Calculated properties

According to PBE, LiNbF6 (lithium hexafluoroniobate) (space group R-3) has a ΔH_f of -3.24 eV/atom.